Calculated properties

| formula | space group | case | method | remark | result |
|---|---|---|---|---|---|
| Au2 Nb1 Zn3 | P4/mmm, no. 123 | - | DFT-HSE06 | - | average DOS within approximately ±0.2 eV of the Fermi level 0.329 states/eV per atom |
| ScPdGa | P-6m2 | - | DFT-HSE06 | - | average DOS within approximately ±0.2 eV of the Fermi level 0.427 states/eV per atom; average vF 5.821 10⁵ m/s |
| Al1 Cu2 Ge1 La2 | P6̄m2, no. 187 | - | DFT-HSE06 | - | average DOS within approximately ±0.2 eV of the Fermi level 0.385 states/eV per atom |
| Pd2 Pt1 | Cmcm, no. 63 | on the lattice of PtNi2 | DFT-PBEsol | - | average DOS within approximately ±0.2 eV of the Fermi level 1.424 states/eV per atom |
| delafossite PdCoO₂ | R3̄m, no. 166 | +0.5% uniaxial strain along [0001] | DFT-HSE06 | - | average DOS within approximately ±0.2 eV of the Fermi level 0.078 states/eV per atom; strain-induced change in total energy 0.455 meV per atom; uniaxial stress (+ tensile, − compressive) 2.865 GPa |
| Au2 Sb1 Te1 | P6̄m2, no. 187 | - | DFT-PBEsol | - | average DOS within approximately ±0.2 eV of the Fermi level 0.423 states/eV per atom; free-carrier plasma energy averaged over all directions 7.100 eV; ab-plane unscreened plasma frequency 6.990 eV; Drude plasma energy ħω_p along the c axis 7.315 eV; direction-averaged ρλ 10.91 10⁻¹⁶ Ω m²; in-plane ρ0 × λ (⊥ c) 11.13 10⁻¹⁶ Ω m² |
| In1 Ru2 Zr1 | Fm3̄m, no. 225 | - | DFT-PBEsol | - | average DOS within approximately ±0.2 eV of the Fermi level 1.058 states/eV per atom; average vF 2.955 10⁵ m/s; arithmetic mean of the Voigt and Reuss shear moduli 77.93 GPa; VRH Young's modulus 206.4 GPa; elastic constant C11 277.4 GPa; elastic constant C12 155.1 GPa |
| BeHgPb2As4 | I-42m | on the lattice of BeHgSn2As4 | MGGAC | - | average DOS within approximately ±0.2 eV of the Fermi level 0.026 states/eV per atom |
| Ag1 Al1 Cu1 | Ama2, no. 40 | - | DFT-r2SCAN | - | average DOS within approximately ±0.2 eV of the Fermi level 0.247 states/eV per atom; free-carrier plasma energy averaged over all directions 7.307 eV; direction-averaged ρλ 10.37 10⁻¹⁶ Ω m² |
| Cr1 Ga2 O4 | P3̄m1, no. 164 | - | r²SCAN+rVV10 | - | average DOS within approximately ±0.2 eV of the Fermi level 0.315 states/eV per atom; spin polarisation of the electronic states near the Fermi level 75.82 %; largest on-site spin moment 3.012 Bohr magnetons |
| Li3 Nb4 | P6/mmm, no. 191 | - | AM05 | doubtful | average DOS within approximately ±0.2 eV of the Fermi level 1.073 states/eV per atom |
| TiHf | P4/mmm | - | DFT-HSE06 | - | average DOS within approximately ±0.2 eV of the Fermi level 1.416 states/eV per atom; average vF 3.733 10⁵ m/s |
| Ba1 Cu2 In1 | R3m, no. 160 | - | DFT-PBEsol | - | average DOS within approximately ±0.2 eV of the Fermi level 0.586 states/eV per atom; average vF 4.666 10⁵ m/s; arithmetic mean of the Voigt and Reuss shear moduli 13.83 GPa; VRH Young's modulus 37.82 GPa; elastic constant C11 85.87 GPa; elastic constant C12 36.97 GPa |
| Al3 Cu2 Hf1 Ni1 Ti2 | Amm2, no. 38 | - | r²SCAN+rVV10 | - | average DOS within approximately ±0.2 eV of the Fermi level 0.450 states/eV per atom |
| CaMnRhP2 | I-4m2 | +0.5% uniaxial strain along [100] | DFT (LDA) | - | average DOS within approximately ±0.2 eV of the Fermi level 0.429 states/eV per atom; strain-induced change in total energy 0.274 meV per atom; uniaxial stress (+ tensile, − compressive) 1.234 GPa |
| WC-type NbN | P-6m2 | - | r²SCAN+D3(BJ) | - | average DOS within approximately ±0.2 eV of the Fermi level 0.090 states/eV per atom |